DFT results

Task: estimate the r²SCAN's harmonic phonons result for Rb2Ba(CO3)2 (R-3m).
Answer: zero-point shift of the gap at a fixed lattice, with r2SCAN's phonons -574 meV and shift of the gap at 300 K at a fixed lattice, with r2SCAN's phonons -806 meV